Calculated properties

formula, symmetry, theory, mean Bader basin volume (Tl) [Å³], mean Bader basin volume (Pb) [Å³], mean Bader basin volume (I) [Å³]
Pb₃Tl₂I₈, "C2/m, #12", r²SCAN+rVV10, 34.2, 26.8, 51.5